Computed values

compound & space group & system & functional & remark & CBM depth below vacuum [eV] \\
\hline
ordered AlP$_{0.2}$As$_{0.8}$ & R3m & (11$\bar{2}$0) face, 8.0 Å film & r2SCAN meta-GGA & - & 4.20 \\
ordered GaSe$_{0.5}$S$_{0.5}$ & - & two-dimensional (2D) nanosheet & GGA-PBE & doubtful & 4.17 \\
YAlO3 & R-3c & (11-20) surface, 10.6 Å film & GGA-PBE & - & 2.46 \\
AlIn$_{2}$As$_{3}$ & P3m1 & (11$\bar{2}$0) face, 6.4 Å film & HSEsol & - & 4.51 \\
Ba$_{3}$P$_{4}$ & Fdd2 & (010) face, 9.2 Å film & r2SCAN meta-GGA & - & 1.98 \\
Sc$_{3}$Y$_{2}$N$_{5}$ & Immm & (010) face, 4.7 Å film & GGA-PBE & - & 2.52 \\
ZnI2 & - & sheet & HSE06 hybrid DFT & - & 2.89 \\
ordered In$_{0.2}$Ga$_{0.6}$Al$_{0.2}$P & R3m & (11$\bar{2}$0) face, 7.8 Å film & GGA-PBEsol & - & 4.23 \\